CoPd2Te2 (C2)
functional: r2SCAN
crystal density: 8.43 g/cc
energy above the convex hull of competing phases: 99 meV/atom
E$_{coh}$: 3.70 eV atom⁻¹
Fermi-level density of states: 0.43 per eV per atom

ZrMnGeN$_{3}$ (P$\bar{1}$, No. 2)
functional: r2SCAN
crystal density: 6.08 g/cc
energy above the convex hull of competing phases: 98 meV/atom
E$_{coh}$: 5.38 eV atom⁻¹
Fermi-level density of states: 0.19 per eV per atom